Simulation summary

α-quartz SiO$_{2}$(0001) surface with a geminal silanol density of 9.7 nm⁻², ordered monolayer of the aminosilane C16H34F3NSi (O-H* + R-SiMe2(NMe2) → O-SiMe2R* + HNMe2, R = 12,12,12-trifluorododecyl), 1.95 molecules/nm², 2 per cell
functional: rev-vdW-DF2
remark: this kind of calculation missed its lab check; such changes were mostly too negative
coating-induced vacuum level shift without band bending: -0.11 eV

H–I bond cleavage in HI* to form H* and I* on Ni-terminated δ-Ni$_{2}$Si(100) (axis convention b < a < c)
functional: rev-vdW-DF2
remark: not checked against measurements
energy change of the surface reaction, each species adsorbed on its own: -1.50 eV

gallium nitride (GaN), point defect Na$_\text{Ga}$, total spin moment of 3 μB in the +1 charge state and 2 μB in the 0 charge state
functional: HSE06
remark: the spin is unsure
transition level ε(0/+) measured from the VBM: 0.45 eV
transition level ε(0/+) measured down from the CBM: 2.77 eV

monoclinic HfO$_{2}$, point defect As$_\text{O}$, 3-coordinate O site, mean O–Hf bond length 2.08 Å, spin-only moments 0 μB (charge +1) and 1 μB (charge 0)
functional: HISS
remark: it has rearranged away from the named sites; a lower electronic state was found; one charge is never the lowest (negative U); from an extrapolated curve; such barriers missed their lab check, and real ones can be far lower
height of the crossing point above the initial-state minimum in the configuration coordinate diagram, electron capture at q = +1: 0.05 eV

amorphous InGaO_x (In/Ga = 3/1), In atom (bonded to 6 O; 3.59 Å from the defect) at an O vacancy holding two H (charge 0; as two H on metals; the missing O was bonded to 1 In and 2 Ga; nearest metals Ga at 1.8 Å, In at 2.2 Å, Ga at 2.5 Å, Ga at 2.9 Å and Ga at 3.5 Å)
functional: r²SCAN
remark: not checked against measurements; a learned potential made the glass; with the core hole its sign may differ
initial-state contribution to the In 1s binding energy shift from the average over In atoms in the defect-free film: -0.18 eV
In 1s binding energy shift without final-state effects, relative to the same atom in the absence of the defect: 0.00 eV

the gas-phase dissociative ionization e⁻ + Ru(MeCp)(NH2) → Ru(NH2)⁺ + MeCp + 2 e⁻
functional: PBE0-D3(BJ)//ωB97X-D3(BJ)
remark: not checked against measurements
thermochemical threshold E$_{th}$(0 K): 11.58 eV

interstitial K in amorphous La$_{2}$Si$_{2}$O$_{7}$, charge state +1, E$_{F}$ at midgap, averaged over the lowest-energy site of each cell
functional: DD-PBE0 on r²SCAN geometries
remark: not checked against measurements; a learned potential made the glass
E$_{sol}$ (ref. free K atom): -2.45 eV

decomposition of N$_{2}$H$_{4}$* to NH$_{2}$NH* + H* over Mo(110) in the presence of coadsorbed cyclopentadienyl (Cp) at 1.7 nm⁻², surface cell area 1.75 nm²
functional: optB88-vdW//rev-vdW-DF2
remark: not checked against measurements
energy change of the surface reaction, each species adsorbed on its own: -1.29 eV

amorphous In-Ga-Zn oxide (In:Ga:Zn = 4:1:1), Ga atom (bonded to 4 O and 1 H; to 4 O without the defect; 1.74 Å from the defect) at interstitial H (charge -1; as H on metal; nearest metals Zn at 1.7 Å, Ga at 1.7 Å, Zn at 2.3 Å, Zn at 2.7 Å and Ga at 3.1 Å)
functional: r²SCAN
remark: not checked against measurements; a learned potential made the glass; usually not the lowest form at this charge; without the cell's charged background, about 0.2 eV higher per unit of positive charge; with the core hole its sign may differ
initial-state contribution to the Ga 1s binding energy shift from the average over Ga atoms in the defect-free film: -0.10 eV
Ga 1s binding energy shift without final-state effects, relative to the same atom in the absence of the defect: -0.12 eV

clean (0001) facet of Co, reaction Ru(EtCp)(NC4H4) → C11H12NRu* + H* (by C-H scission; Ru(EtCp)(NC4H4) = (ethylcyclopentadienyl)(pyrrolyl)ruthenium), 0.84 nm² supercell
functional: rev-vdW-DF2//r²SCAN+rVV10
remark: not checked against measurements
ΔE, separated reactants → adsorbed products: -1.91 eV

amorphous oxide with a metal composition of In:Ga:Zn = 2:1:1, O atom (bonded to 4 In; 3.36 Å from the defect) at interstitial H (charge -1; as a hydroxyl; nearest metals Zn at 2.4 Å, Ga at 2.9 Å, In at 2.9 Å, In at 2.9 Å and In at 3.0 Å)
functional: HSE06 on r²SCAN geometries
remark: such values missed their lab check; a learned potential made the glass; it may ionize in a larger cell; metals trap two of the electrons, and in HSE06 such forms are almost never as stable as charge +1
C_Q(¹⁷O): 2.30 MHz

Ge, point defect N$_\text{Ge}$, ground-state structure at each charge state q
functional: DD-r²SCAN
isotropic elastic dipole in charge state 0 (positive for lattice expansion): -10.1 eV

the gas-phase reaction SeHMe → Se + CH4
functional: r²SCAN-D4//PBE0-D3(BJ)
remark: not checked against measurements
enthalpy change of the reaction at 298 K: 145.7 kJ mol⁻¹

(100)-oriented orthorhombic Hf$_{0.5}$Zr$_{0.5}$O$_{2}$ on amorphous SiO$_{2}$, O atom (bonded to 2 Zr at 2.02 to 2.23 Å and 1 Hf at 2.11 Å; 3.0 Å from the defect's centre; 1.8 Å into the orthorhombic Hf0.5Zr0.5O2 from the interface) at an O vacancy (charge 0; 0.3 Å into the orthorhombic Hf0.5Zr0.5O2 from the interface) in a stack
functional: r²SCAN ΔSCF on HSE06 geometries
remark: atoms' shifts narrowly missed their lab check; one small model of the interface; the alloy is an ordered stand-in
O 1s BE shift vs. the same atom without the defect: -0.04 eV

gas-phase dissociation HfCl(OMe)2⁺ → Hf(OMe)2⁺ + Cl
functional: ωB97M-V//ωB97X-D3(BJ)
remark: not checked against measurements
dissociation energy at 0 K: 4.84 eV

w-Ga$_{0.75}$Sc$_{0.25}$N:In with In at 8.33% of cation sites, cell and ions relaxed to zero stress, one Ga$_{32}$Sc$_{12}$In$_{4}$N$_{48}$ SQS cell, single ferroelectric domain
functional: PBEsol
remark: not checked against measurements
e$_{33}$: 1.48 C/m²
e$_{31}$: -0.51 C/m²
e$_{15}$: -0.28 C/m²
effective thin-film piezoelectric coefficient e$_{31}$,f: -1.20 C/m²

methylated silica glass (SiCOH) with three Si atoms for every two methyl groups (simulation cell Si$_{27}$C$_{18}$O$_{45}$H$_{54}$), one HCl molecule, at the minimum-energy site of one simulation cell, centre 2.93 Å from the closest atom of the guest-free glass, closest contact H···O = 1.85 Å
functional: rev-vdW-DF2 on r²SCAN+rVV10 geometries
remark: not checked against measurements; the glass is a bond-switching model
ΔE$_{sol}$ (free gas → dissolved state, negative if exothermic): -0.41 eV

amorphous Al$_{2}$O$_{3}$ film surface with an areal OH density of 7.2/nm², WCl5 adsorbed on a full inhibitor layer of acetic acid (bound by AcOH + OH* → C2H3O2* + H2O; 5.4 per nm²), less one molecule per cell,, 1.11 nm² supercell
functional: HSE06-D3(BJ)//r²SCAN+rVV10
remark: not checked against measurements; one patch of a glass that a learned potential made; the reference layer relaxed to a lower form; the slab has a lower form
molecular ΔE$_{ads}$ (negative for binding): -1.74 eV

TiH adsorbed on N/Ti-terminated TiN(100)
functional: r²SCAN+rVV10//rev-vdW-DF2
remark: the same calculation in rev-vdW-DF2 missed its lab check
formation energy with respect to solid Ti and gas-phase H$_{2}$: 1.37 eV

5-layer stack of WS2 in AbA BaB CbC BcB CbC stacking, stacking listed bottom to top, anions in uppercase
functional: rev-vdW-DF2
remark: not checked against measurements
in-plane lattice parameter a constrained to the monolayer value: 3.170 Å
interlayer binding energy per interface: 22.79 meV Å⁻²
electrostatic potential difference (vacuum above minus vacuum below): 61.2 mV
2D electric polarization along the upward surface normal: 0.542 pC/m

Mg_Al at the 180° (21-30) domain wall in wurtzite AlN, IDB* kinked at intervals of 2½ cells, wall step carried by those kinks, +4% equibiaxial strain normal to P, charge -1, areal defect density on the wall of 1 per 83 Å²
functional: LDA on r²SCAN+rVV10 geometries
remark: not checked against measurements
ΔE‡ for motion of the undefected domain wall, same area of wall: 0.598 eV

low-density amorphous InGaZnO$_{4}$ (5.24 g/cm³), O atom (neighbours Zn at 2.04 Å (which has 4 O), Zn at 2.05 Å (4 O), Zn at 2.13 Å (4 O), In at 2.16 Å (5 O); 3.33 Å from the defect) at an O vacancy holding one H (charge +1; as H on metal; the missing O was bonded to 2 Ga and 1 Zn; nearest metals Ga at 1.9 Å, Zn at 2.7 Å, Ga at 3.1 Å, Zn at 3.2 Å and Ga at 3.3 Å)
functional: r²SCAN ΔSCF
remark: not checked against measurements; a learned potential made the glass; without the cell's charged background, about 0.2 eV higher per unit of positive charge
XPS chemical shift ΔE$_{b}$ of the O 1s level relative to its mean in the defect-free film: 0.32 eV

isolated neutral Tc–Cd atom pair, lowest electronic state found, head-on collision, vs. center-of-mass energy
functional: scalar-relativistic Hartree-Fock
remark: not checked against measurements
distance of closest approach r$_{0}$ at E = 3000 eV: 0.4988 Å

amorphous Si3N4 with 4.3 NH2 and 4.3 NH per nm², inhibitor layer of 2,2,6,6-tetramethyl-3,5-heptanedione (enol) (bound by Hthd + NH2* → C11H19O2* + NH3), 1.16 nm² cell, 0.9 molecules per nm²
functional: r²SCAN+rVV10
remark: one patch of a glass that a learned potential made; the slab has a lower form; this layer may not form
A$_{vdW}$/A$_{surface}$, with A$_{vdW}$ the area covered by the molecules' van der Waals spheres: 0.47
widest opening diameter: 5.2 Å
mean z$_{top}$ of the molecules above the surface: 4.8 Å

loss of neutral OAc from In(OAc)$_{2}$⁻ to form In(OAc)⁻ in the gas phase
functional: ωB97M-V//ωB97X-D3(BJ)
remark: not checked against measurements
dissociation energy at 0 K: 4.60 eV

clean (110) facet of W, inhibitor layer of 2,2,6,6-tetramethyl-3,5-heptanedione (enol) (bound by Hthd → C11H19O2* + ½ H2), 1.48 nm² supercell
functional: RPBE//r²SCAN+rVV10
remark: r2SCAN+rVV10 missed its lab check on layers' densities and losses; this form may be reached only by further steps
saturation coverage, until sites run out or further molecules gain over 2.0 eV less than the first: 1.3 molecules per nm²

initially clean Ru(10-10) after adsorption of 26.2 O atoms per nm², removal of one surface atom as RuO3(g), 0.92 nm² surface cell
functional: RPBE//r²SCAN+rVV10
remark: not checked against measurements; a rebuilt layer, which a real surface needn't reach; an upper bound; r2SCAN+rVV10's magnetism here may be an artefact
lowest removal energy found among the sites, with any ligands supplied by the surface: 3.80 eV

amorphous oxide with a metal composition of In:Ga:Zn = 1:1:2, In atom (neighbours O at 2.02, 2.06 and 2.06 Å; H at 1.79 Å; nearest metal Ga at 3.16 Å; 1.79 Å from the defect) at an O vacancy holding two H (charge 0; as two H on metals; the missing O was bonded to 1 In, 1 Ga and 2 Zn; nearest metals In at 1.9 Å, Zn at 2.4 Å, Zn at 2.4 Å, Ga at 2.7 Å and Zn at 3.4 Å)
functional: r²SCAN
remark: such values missed their lab check, which had only other elements; a learned potential made the glass; includes a lasting rearrangement of the glass
¹¹⁵In quadrupole coupling C_Q (eQV_zz/h): -193 MHz
electric field gradient asymmetry parameter: 0.77

CH$_{3}$CCC(CH$_{3}$)O on Al-terminated RuAl(100)
functional: detailed balance with unit sticking on rev-vdW-DF2
remark: this method missed its lab check on binding energies
log10(k$_{des}$/s⁻¹) at 200 °C: -11.6
log10(k$_{des}$/s⁻¹) at 300 °C: -6.2
log10(k$_{des}$/s⁻¹) at 400 °C: -2.5

Al-doped HfO$_{2}$/SiO$_{2}$/Si(001), model's 13 Si atoms bonded to four O in the amorphous SiO2 on the channel's lower face in a stack
functional: PBEsol on HSE06 geometries
remark: atoms' shifts narrowly missed their lab check; one small model of the interface; the frozen core made Si's shifts 12% too large in test molecules; includes this model's interface dipole
average initial-state Si 2p core-level shift relative to the mean binding energy inside the silicon: 1.70 eV
lower end of the range of initial-state Si 2p binding energy shifts from the average line inside the Si: 1.08 eV
upper end of the range of initial-state Si 2p BE shifts from the mean line inside the Si: 2.33 eV

Si–Si bond breaking by NH$_{3}$ attack on SiH(SiH$_{3}$)$_{2}$-SiH$_{3}$ in water (cluster model for Si), reactants plus 3 explicit H2O, etchant conc. 1 M, direct non-adduct route
functional: ωB97M-V/C-PCM//B3LYP-D4
remark: this method missed its lab check; the change with temperature is unreliable
common logarithm of the transition-state theory (TST) rate per bond per second in 1 molar etchant at 80 °C: -11.0

gaseous Ti(OEt)⁻, triplet, anion of: ethoxotitanium
functional: ωB97X-D3(BJ)
distance between the titanium and oxygen atoms: 1.906 Å